Simulation summary

Formula & Space group & System & Theory & Remark & Midgap formation energy [eV] \\
\hline
α-NaFeO2-type SrHfN$_{2}$ & - & S-on-N substitution, defect formation energy minimized over growth conditions & r²SCAN with HSE06 band edges & - & 1.84 \\
MgCdSi2P4 & I-4 & Co on Mg's site, in the growth that favours it most & r²SCAN with HSE06 band edges & - & 1.27 \\
chalcopyrite BeSiAs$_{2}$ & - & C-on-As substitution, defect formation energy minimized over growth conditions & r²SCAN with HSE06 band edges & - & 1.60 \\
Zn4SeS3 & P-43m & Zn vacancy, in the growth that favours it most & r²SCAN with HSE06 band edges & further charges may be stable & 1.28 \\
lisiguangite (BiCuPtS$_{3}$) & - & Bi-site vacancy, defect formation energy minimized over growth conditions & r²SCAN with HSE06 band edges & - & 1.89 \\
HfAs$_{8}$O$_{18}$ & No. 15 & Cl-on-O substitution, 8f position, fractional coordinates 0.2, 0.44, 0.56, synthesis conditions most favouring the defect & r²SCAN with HSE06 band edges & - & 1.92 \\
YZn$_{3}$N$_{3}$ & No. 194 & Er-on-Y substitution, reservoirs: phases into which the host would decompose & r²SCAN with HSE06 band edges & - & 0.04 \\
CaLaAgTe$_{3}$ & No. 11 & Li-on-Ca substitution, defect formation energy minimized over growth conditions & r²SCAN+rVV10 with HSE06 band edges & further charges may be stable & 0.27 \\